Formula  Space group  Method  Result
Ag₂CdSe₂SiTe₂  C2  HSE  calculated minimum direct band gap 1.27 eV
thallium indium sulfide (TlIn₅S₆)  P2₁/m  perturbation theory (r²SCAN)  clamped-ion permittivity ε_∞ used for AMSET transport calculations 7.6
Co₂Ni₂Cu intermetallic  P-3m1  r²SCAN  modulus of rigidity 95 GPa; Young modulus 248 GPa
PrNi intermetallic  Cmcm  r²SCAN  hyperbolic bandwidth 0.00 eV; metric chroma (C*) 2; color coordinate L* 81; CIELAB a* -2; b* (yellowness/blueness) 0.0; plasma energy (minimum over polarisation directions) 3.25 eV